First-principles data

| formula | space group | case | theory | remark | result |
|---|---|---|---|---|---|
| a-SiO2 with an OH site density of 4.1 sites/nm² | - | isopropoxodimethylaluminium adsorbed on a full inhibitor layer of acetic acid (bound by AcOH + OH* → C2H3O2* + H2O; 3.4 per nm²), less one molecule per cell,, 1.45 nm² cell | r²SCAN+rVV10 | not checked against measurements; one patch of a glass that a learned potential made; the slab has a lower form | molecular adsorption energy (negative if bound) -1.44 eV |
| L12 TiIr3 | - | r2SCAN structure | r2SCAN | - | product ρλ of resistivity and mean free path (constant mean free path) 8.04 ×10⁻¹⁶ Ω m² |
| amorphous-phase InGaZnO4 | - | Zn atom (with a share of the trapped electrons; neighbours O at 1.96, 1.97 and 1.97 Å; nearest metal In at 2.73 Å; 2.45 Å from the defect) at interstitial H (charge -1; as a hydroxyl; nearest metals Zn at 2.4 Å, Zn at 2.6 Å, In at 2.8 Å, In at 2.8 Å and In at 2.9 Å) | r2SCAN | not checked against measurements; a learned potential made the glass; it may ionize in a larger cell; metals trap two of the electrons, and in HSE06 such forms are almost never as stable as charge +1; without the cell's charged background, about 0.2 eV higher per unit of positive charge; with the core hole its sign may differ | initial-state Zn 1s binding-energy shift (relative to its element's mean in the defect-free film) 0.38 eV; initial-state Zn 1s binding-energy shift (relative to the same atom without the defect) 0.74 eV |
| CsCl-type RhAl(110) / N-terminated rock-salt TaN(111) (7 atomic planes) / CsCl-type RhAl(110) junction | - | listed from the bottom up, matched at 8:12:8 surface cells, strained by up to 2.9%, each crystal's close-packed rows turned from the last one's by 7° then 7° | r2SCAN | an idealized interface; a layer is distorted or partly rebuilt | interlayer spacing (between the TaN and the upper RhAl) 1.94 Å; shortest N-Al distance (between the TaN and the upper RhAl) 1.94 Å; shortest N-Rh distance (between the TaN and the upper RhAl) 2.17 Å; shortest Ta-Al distance (between the TaN and the upper RhAl) 3.07 Å; shortest Ta-Rh distance (between the TaN and the upper RhAl) 2.76 Å |
| short-circuited WN(0001)/ZrO2(001)/WN(0001) capacitor with a polar Pca2_1 film and N-terminated electrodes | - | 8 cation planes thick, NiAs-type WN strained to fit the film, abrupt single-domain model, polarization counted from cubic fluorite, at the interface that the polarization points toward | r²SCAN+rVV10 | not checked against measurements; the electrode is strained by up to 6.8%; an electrode reconstructed; the film reconstructed here | areal density of contacts from the film's Zr to the electrode's W 26.3 per nm²; shortest length of contacts from the film's Zr to the electrode's W 3.17 Å; mean length of contacts from the film's Zr to the electrode's W 3.56 Å |
| c-In2O3 | - | O–Si defect pair (O_{i}–Si_{In}), charge +2, spin 1/2, on the In site with 6 O at a mean 2.19 Å, about C1 symmetry, nucleus: O with 1 Si at 1.77 Å and 2 In at 2.21 to 2.25 Å, 2.36 Å from the atom with the most spin | HSE06 | - | isotropic ¹⁷O hyperfine coupling a -13.5 MHz; axial ¹⁷O hyperfine coupling b (A∥ = a + 2b) -13.0 MHz; net spin on the atom (in its Voronoi cell) 0.074 electrons; net s spin on the atom (in its PAW sphere) 0.002 electrons; net p spin on the atom (in its PAW sphere) 0.067 electrons |
| polar Pca2₁ HfO2 containing Dy on 12.5% of cation sites together with compensating O-site vacancies on 3.12% of O sites | - | stress-free, one quasi-random Hf28Dy4O62 cell | r²SCAN+rVV10 | - | mean Born effective charge of Dy 3.95 e; mean Born effective charge of Hf 5.14 e; mean Born effective charge of O -2.58 e |
| Si2N2O | #36 | vacancy–N defect pair (V_{O}–N_{O}), charge -1 | r2SCAN | such values missed their lab check | initial-state O 1s binding-energy shift from the perfect crystal (one atom 3.9 Å from the defect's centre) -0.65 eV |
| gas-phase ion-pair dissociation e⁻ + TeO2 → TeO⁺ + O⁻ + e⁻ | - | - | ωB97M-V//ωB97X-D3(BJ) | not checked against measurements | thermochemical threshold energy at 0 K 11.43 eV |
| threefold-coordinated Si atom bonded to two Ge and one Si close to the interface between a HfO2/SiO2 bilayer and Si0.75Ge0.25(001) epitaxially strained to Si | - | 0.6 Å into the Si0.75Ge0.25 from interface 4, the lower (001) face of Si0.75Ge0.25 against SiO2 | HSE06 | one site in one model; this method failed its lab check on Si and SiC | transition level above valence band of Si0.75Ge0.25 (0/-1) 0.49 eV; transition level below conduction band of Si0.75Ge0.25 (0/-1) 0.42 eV; transition level above valence band of amorphous HfO2 (0/-1) 3.99 eV; transition level below conduction band of amorphous HfO2 (0/-1) 1.56 eV; transition level above valence band of amorphous SiO2 (0/-1) 4.56 eV; transition level below conduction band of amorphous SiO2 (0/-1) 2.91 eV |
| Si(111):Cl with one Cl on every top-layer Si atom, plus 10.4 adsorbed Cl per nm² | - | 1.15 nm² cell | r²SCAN+rVV10 | a rebuilt layer, which a real surface needn't reach | mean Bader charge (added Cl bonded to 1 Si) -0.76 e; mean Cl-Si bond length (added Cl bonded to 1 Si) 2.060 Å |
| h-BN | P63/mmc | interstitial H, at the measured lattice, charge +1, C3v symmetry, atom: the defect's H, with 1 N as neighbours | r2SCAN | - | single-atom (Einstein) wavenumber (stiffest axis, with all other atoms held) 3081 cm-1; single-atom (Einstein) wavenumber (middle axis, with all other atoms held) 995 cm-1; single-atom (Einstein) wavenumber (softest axis, with all other atoms held) 992 cm-1 |
| gaseous Si(CF3)Cl | - | name: chloro(trifluoromethyl)silicon | ωB97X-D3(BJ) | - | Si-C distance 1.983 Å; Si-Cl distance 2.053 Å; C-Si-Cl angle 96 degrees |
| gaseous BiMe3⁺ | - | doublet, cation of: trimethylbismuth | ωB97X-D3(BJ) | - | Hirshfeld charge on the Bi atom 0.70 e; Hirshfeld charge on each methyl ligand 0.10 e; Hirshfeld spin population on the Bi atom 0.62; Hirshfeld spin population on each methyl ligand 0.13 |
| Σ27 (115)[1-10] symmetric tilt grain boundary in rock-salt MgO | - | - | r2SCAN | from thin grains and few k-points, so it can be tenths of an eV off; the two grains' band edges are offset, which narrows the gap | highest occupied level relative to the bulk valence band maximum 0.02 eV; lowest empty level relative to the bulk conduction band minimum -1.64 eV |
| N(CH3)2* on Si-terminated PtSi(011) (setting with b < a < c) | - | - | optB88-vdW//rev-vdW-DF2 | the same calculation in rev-vdW-DF2 missed its lab check | formation energy (against CH4(g), NH3(g) and H2(g)) 0.40 eV |